DFT results

MgZnV2O6 (Amm2) / TM / volume 14.1 Å³ per atom
TiNbCo8Cu2 (Cm), zinc substitutional on copper (next to 12 Co, 3 Cu and 1 Nb), substitution level 1/6 / r²SCAN+rVV10 (remark: doubtful: it includes the strain energy of another functional's geometry) / substitution energy E_sub -0.50 eV